crystal; case; functional; remark; energy change on moving the solute from its most stable bulk Mo site to the most stable segregation site (negative if bound) [eV]
Mg at the Σ13 (510)[001] symmetric tilt grain boundary in bcc Mo; 1.32 solute atoms per nm²; r2SCAN; this method missed its lab check; -0.81